Computed values

[r²SCAN+rVV10] Pd(111)/wz-Al0.67Sc0.33N(0001)/Pd(111) heterostructure under short-circuit conditions, 8 cation planes thick, ordered alloy with zigzag chains of the rarer cation, fcc Pd strained to fit the film, abrupt single-domain model, at the interface that the polarization points away from (remark: not checked against measurements): distance from the film's outermost cations to the electrode's first plane = 2.53 Å, buckling of the electrode's first plane = 0.37 Å, Bader charge of the nearer half of the electrode = 0.90 e/nm², mean Bader charge of the film's outermost N = -1.86 e, greatest height of the film's N beyond its outermost cations = 0.51 Å
[r²SCAN+rVV10] short-circuited thin-film capacitor of (001)-oriented P4mm BaTiO3 contacted by the RuO2 planes of two SrRuO3(001) electrodes, 21 cation planes thick, ending in BaO, cubic perovskite SrRuO3 strained to fit the film, abrupt single-domain model, at the interface that the polarization points away from (remark: not checked against measurements): distance from the film's outermost cations to the electrode's first plane = 2.07 Å, buckling of the electrode's first plane = 0.09 Å, Bader charge of the nearer half of the electrode = -1.05 e/nm², mean Bader charge of the film's outermost O = -1.17 e, greatest height of the film's O beyond its outermost cations = 0.05 Å
[r²SCAN+rVV10] ferroelectric o-phase (Pca21) Hf0.5Zr0.5O2 (001) layer between two grounded W (110) contacts, 8 cation planes thick, ordered alloy, bcc W strained to fit the film, abrupt single-domain model, polarization counted from cubic fluorite, with 1/2 O removed and 1/2 N added for each outermost cation at its top interface, polarized toward the top interface, at the interface that the polarization points away from (remark: not checked against measurements): distance from the film's outermost cations to the electrode's first plane = 2.78 Å, buckling of the electrode's first plane = 0.24 Å, Bader charge of the nearer half of the electrode = 3.11 e/nm², mean Bader charge of the film's outermost O = -1.26 e, greatest height of the film's O beyond its outermost cations = 1.47 Å
[r²SCAN+rVV10] a shorted capacitor of tetragonal (P4mm) BaTiO3 (001) between SrO-ended SrMoO3(001) electrodes, 17 cation planes thick, ending in TiO2, cubic perovskite SrMoO3 strained to fit the film, abrupt single-domain model, at the interface that the polarization points toward (remark: not checked against measurements): distance from the film's outermost cations to the electrode's first plane = 1.88 Å, buckling of the electrode's first plane = 0.05 Å, Bader charge of the nearer half of the electrode = 1.50 e/nm², mean Bader charge of the film's outermost O = -1.32 e, greatest height of the film's O beyond its outermost cations = 0.01 Å
[r²SCAN+rVV10] a shorted capacitor of polar (Pca21) Hf0.5Zr0.5O2 (001) between Mo(110) electrodes, 8 cation planes thick, ordered alloy, bcc Mo strained to fit the film, abrupt single-domain model, polarization counted from cubic fluorite, with Al in place of all the outermost cations and 1/2 O removed for each outermost cation at its top interface, polarized toward the top interface, at the interface that the polarization points away from (remark: not checked against measurements): distance from the film's outermost cations to the electrode's first plane = 2.77 Å, buckling of the electrode's first plane = 0.28 Å, Bader charge of the nearer half of the electrode = 2.97 e/nm², mean Bader charge of the film's outermost O = -1.25 e, greatest height of the film's O beyond its outermost cations = 1.46 Å
[r²SCAN+rVV10] ferroelectric Pca2_1 ZrO2(001) film sandwiched between Ta-terminated TaN(111) electrodes under short-circuit conditions, 8 cation planes thick, rock-salt TaN strained to fit the film, abrupt single-domain model, polarization counted from cubic fluorite, at the interface that the polarization points toward (remark: not checked against measurements; an electrode reconstructed): distance from the film's outermost cations to the electrode's first plane = 2.54 Å, buckling of the electrode's first plane = 0.41 Å, Bader charge of the nearer half of the electrode = 1.63 e/nm², mean Bader charge of the film's outermost O = -1.33 e, greatest height of the film's O beyond its outermost cations = 1.16 Å
[r²SCAN+rVV10] slab of hexagonal wurtzite Al0.75Sc0.25N(0001) in contact on both sides with the (0001) surface of short-circuited hafnium electrodes, 8 cation planes thick, ordered alloy with zigzag chains of the rarer cation, hcp Hf strained to fit the film, single domain, at the interface that the polarization points toward (remark: not checked against measurements; an interface reacted): distance from the film's outermost cations to the electrode's first plane = 2.43 Å, buckling of the electrode's first plane = 0.18 Å, Bader charge of the nearer half of the electrode = 2.06 e/nm², mean Bader charge of the film's outermost N = -2.28 e, greatest height of the film's N beyond its outermost cations = -0.37 Å
[r²SCAN+rVV10] short-circuited IrAl(001)/wz-Al0.67Sc0.33N(0001)/IrAl(001) heterostructure with each electrode terminated by its Ir plane, 8 cation planes thick, ordered alloy with zigzag chains of the rarer cation, CsCl-type IrAl strained to fit the film, abrupt single-domain model, at the interface that the polarization points toward (remark: not checked against measurements; the electrode is strained by up to 5.7%): distance from the film's outermost cations to the electrode's first plane = 2.05 Å, buckling of the electrode's first plane = 0.16 Å, Bader charge of the nearer half of the electrode = -5.69 e/nm², mean Bader charge of the film's outermost N = -2.11 e, greatest height of the film's N beyond its outermost cations = -0.32 Å
[r²SCAN+rVV10] ferroelectric o-phase (Pca21) Hf0.5Zr0.5O2 (111) layer between two grounded Ru (0001) contacts, 6 cation planes thick, ordered alloy, hcp Ru strained to fit the film, abrupt single-domain model, polarization counted from cubic fluorite, with 1/4 O removed for each outermost cation at its top interface, polarized away from the top interface, at the interface that the polarization points toward (remark: not checked against measurements): distance from the film's outermost cations to the electrode's first plane = 2.79 Å, buckling of the electrode's first plane = 0.15 Å, Bader charge of the nearer half of the electrode = -0.80 e/nm², mean Bader charge of the film's outermost O = -1.27 e, greatest height of the film's O beyond its outermost cations = 0.79 Å
[r²SCAN+rVV10] MFM capacitor at 0 V (ferroelectric: tetragonal P4mm PbTiO3 (001), both electrodes: Pt (001)), 17 cation planes thick, ending in PbO, fcc Pt strained to fit the film, abrupt single-domain model, with Ca in place of all the outermost cations at its top interface, polarized away from the top interface, at the interface that the polarization points away from (remark: not checked against measurements): distance from the film's outermost cations to the electrode's first plane = 2.76 Å, buckling of the electrode's first plane = 0.36 Å, Bader charge of the nearer half of the electrode = 0.63 e/nm², mean Bader charge of the film's outermost O = -1.08 e, greatest height of the film's O beyond its outermost cations = 0.64 Å
[r²SCAN+rVV10] ferroelectric Pca2_1 ZrO2(001) film sandwiched between Ti-terminated TiN(111) electrodes under short-circuit conditions, 6 cation planes thick, rock-salt TiN strained to fit the film, abrupt single-domain model, polarization counted from cubic fluorite, at the interface that the polarization points away from (remark: not checked against measurements): distance from the film's outermost cations to the electrode's first plane = 2.76 Å, buckling of the electrode's first plane = 0.17 Å, Bader charge of the nearer half of the electrode = 5.87 e/nm², mean Bader charge of the film's outermost O = -1.41 e, greatest height of the film's O beyond its outermost cations = 1.63 Å
[r²SCAN+rVV10] Al(111)/wz-Al0.67Sc0.33N(0001)/Al(111) heterostructure under short-circuit conditions, 8 cation planes thick, ordered alloy with zigzag chains of the rarer cation, fcc Al strained to fit the film, abrupt single-domain model, with 1/3 N removed for each outermost cation at its top interface, polarized toward the top interface, at the interface that the polarization points toward (remark: not checked against measurements; an electrode reconstructed): distance from the film's outermost cations to the electrode's first plane = 2.54 Å, buckling of the electrode's first plane = 0.28 Å, Bader charge of the nearer half of the electrode = -2.70 e/nm², mean Bader charge of the film's outermost N = -2.30 e, greatest height of the film's N beyond its outermost cations = -0.65 Å